low-cristobalite SiO2(101) with 4.9 single silanol groups per square nanometre, reaction O-Co(EtCp)* + H2O → O-Co(OH)* + EtCpH (co-reactant's ligand exchange; following O-H* + Co(EtCp)2 → O-Co(EtCp)* + EtCpH; the grafted Co is bonded to one O and one OH of the surface), periodic surface cell, 1.63 nm² by ωB97M-V//r²SCAN+rVV10 (remark: not checked against measurements; its electronic state is in doubt) -> adsorption energy prior to reaction, negative for binding -0.47 eV
bare Cu2O(111), reaction WF6 → WF5* + F* (dissociative adsorption), slab area 1.24 nm² per cell by r²SCAN+rVV10 (remark: other bonds change too; so low a frequency is only rough) -> imaginary wavenumber of the transition state (lower limit) 97 cm-1
anatase (TiO2), Co substitutional on Ti, charge +2, spin 3/2, about C1 symmetry, nucleus: O with 1 Co at 1.83 Å and 2 Ti at 2.16 to 2.32 Å, 1.83 Å from the atom with the most spin by DD-PBE0 on HSE06 geometries (remark: a lower, rearranged state exists) -> isotropic ¹⁷O HFCC -17.1 MHz, anisotropic part b of the ¹⁷O hyperfine interaction (A∥ = a_iso + 2b) -40.1 MHz, nuclear quadrupole coupling constant of ¹⁷O -10.9 MHz, atomic spin population (Voronoi partitioning) 0.790 electrons
4H-SiC (P63mc), Mg on Si's site, 4H polytype, charge -1, nearly C3v symmetry, atom: the defect's Mg, with 4 C as neighbours by r²SCAN -> Einstein frequency along the stiffest axis (all other atoms fixed) 395 cm-1, Einstein wavenumber along the intermediate principal axis (all other atoms fixed) 380 cm-1, lowest vibrational wavenumber from the single-atom partial Hessian (all other atoms frozen) 330 cm-1
1st TS of Ge-O scission in GeO2 wet etching (etchant HF, water solvent, cluster model Ge(OH)3-OGe(OH)3), 1 further explicit water, etchant at 1 mol/L, associative path; at this point: Ge-F forms and H transfer by B3LYP-D4/C-PCM -> interatomic distance r(Ge-O) for the bond to the departing group 1.794 angstrom, magnitude of the imaginary wavenumber 162 cm-1, incipient Ge–F bond length 2.287 angstrom, attack angle relative to the bond to the leaving group 81 deg
β-ZrF4(100) with one extra ZrF4 unit, reaction Zr* + 4 F* + 3 SiH4(g) → ZrH3F(g) + 3 SiH3F(g) at the added Zr atom (originally bonded to 6 F), 1.54 nm^2 surface supercell by ωB97M-V//r²SCAN+rVV10 (remark: r2SCAN+rVV10 missed its lab check on which materials etch) -> total reaction energy per atom removed 5.45 eV
gaseous Cu(nacnac)(CNMe), name: (N,N'-dimethyl-2,4-pentanediiminato)(methyl isocyanide)copper by B2GP-PLYP-D3(BJ)//ωB97X-D3(BJ) (remark: not checked against measurements; spin-contaminated) -> vertical ionization potential 6.37 eV, IP_ad 6.29 eV
TaSi2 (P6222, No. 180), migration of the Ir interstitial by optB86b-vdW on r²SCAN geometries (remark: not checked against measurements) -> E_m along [100] 1.95 eV, migration barrier in all three dimensions 2.25 eV, transition-state solution energy of Ir, highest saddle, vs. elemental bulk Ir 4.48 eV
elementary step Al(CH3)2ClF* → Al(CH3)2Cl* + F* on D0₂₃-type ZrAl3(110) with Al termination by rev-vdW-DF2 -> aluminum-fluorine distance in the activated complex (bond being broken) 2.35 angstrom, magnitude of the TS imaginary frequency with the slab atoms held fixed 89 cm-1, net QTAIM charge on the adsorbate in the transition state -1.15 e, zero-point energy correction to the forward activation energy -0.03 eV
clean InAs(110) surface, reaction GaCl(g) → GaCl* (adsorption of a growth species), periodic surface cell, 1.57 nm² by r²SCAN+rVV10 (remark: not checked against measurements) -> energy of the adsorbed system relative to the separated surface and adsorbate -1.41 eV
layered hexagonal (held flat) Al0.75Sc0.25N with Si on 8.33% of the cation sites and C on 8.33% of the anion sites, stress-free, one quasi-random Al32Sc12Si4C4N44 cell by r²SCAN+rVV10 -> cell volume per cation 21.25 Å³, lattice parameter ratio c/a 1.272
bare GaAs(110), etch step CH3F(g) → CH3 (on 1 As) + F (on 1 Ga) (CH3F breaking its C-F bond), 1.35 nm² cell by r²SCAN+rVV10 -> barrier ZPE correction (referenced to the adsorbed initial state) -0.03 eV, ZPE correction to the transition-state energy relative to the separated reactants -0.01 eV, ZPE correction to E_ads (before reaction) 0.03 eV, ΔE_ZPE for forming the product from the separated reactants -0.01 eV